Computed values

crystal	system	method	remark	result
reaction 1/2 [Ta(CH3O)5]2(g) + 8 AlH3(N(CH3)3)(g) → Al3Ta(s) + 5 AlH2(CH3O)(g) + 8 N(CH3)3(g) + 7 H2(g)	-	ωB97M(2) with measured sublimation enthalpies and rev-vdW-DF2's formation energy of the solid	the same calculation in ωB97M-V missed its lab check	ΔH(298 K) of reaction 4.78 eV
amorphous multicomponent oxide with In, Ga and Zn cations in a mole ratio of 4:2:3	O atom (bonded to 2 In, 1 Ga and 1 Zn at 1.92 to 2.30 Å), defect-free, quenched sample 2	HSE06 on r2SCAN geometries	such values missed their lab check; a learned potential made the glass	electric quadrupole coupling constant C_Q of the O-17 nucleus -2.79 MHz
layer of C adatoms on the (10-15) surface of Ru	1.35 nm² cell	RPBE//rev-vdW-DF2	the surface itself rearranges; lies above a mixture of thinner and denser layers in rev-vdW-DF2	average formation energy per adsorbate with respect to CH₄ and H₂ gases, 11.8 adsorbates/nm² 1.87 eV
perovskite SrTiO₃:La,Al (1 La_Sr + 1 Al_Ti per 4 f.u.)	lowest arrangement found, (001) film at -1% biaxial strain, space group P2, pseudocubic axes a ≤ b	PBEsol on r2SCAN+rVV10 geometries	not checked against measurements; for one orientation of the dopants	mean Born effective charge Z*aa of Sr 2.58 e; mean strontium dynamical effective charge along the b axis 2.51 e; mean cc component of the Born effective charge tensor of Sr 2.67 e; mean Born effective charge Z*aa of La 4.10 e; mean lanthanum dynamical effective charge along the b axis 4.39 e; mean cc component of the Born effective charge tensor of La 4.35 e
gas-phase dissociative ionization e⁻ + SiMe2(OSiMe3) → SiMe2 + OSiMe3⁺ (rearranged) + 2 e⁻	-	r2SCAN-D4//ωB97X-D3(BJ)	not checked against measurements	thermodynamic threshold energy at 0 K 10.81 eV
isolated neutral Rb–Sb atom pair	lowest electronic state found, head-on collision, by centre-of-mass energy	scalar-relativistic LDA	not checked against measurements	distance of closest approach at 1000 eV 0.690 Å; distance of closest approach at 3000 eV 0.4842 Å
gas-phase dissociative electron attachment e⁻ + Ni(MeCp)2 → Ni(MeCp)⁻ + MeCp	-	PBE0-D3(BJ)//ωB97X-D3(BJ)	not checked against measurements; a ground state's spin is unsure	thermodynamic threshold energy at 0 K 2.74 eV
amorphous SiO₂ surface bearing 4.1 OH groups per nm²	HfI4 adsorbed on a full inhibitor layer of bis(dimethylamino)dimethylsilane (bound by SiMe2(NMe2)2 + H* → SiC4H12N* + C2H7N; 2.1 per nm²), 1.45 nm² cell, gas at 10 Pa	transition-state theory on rev-vdW-DF2//r2SCAN+rVV10	not checked against measurements; one patch of a glass that a learned potential made; the slab has a lower form; with estimated vibrations	log10 of the fractional coverage of physisorbed or chemisorbed intact molecules in equilibrium with the gas at 250 °C, not counting reactions -11.9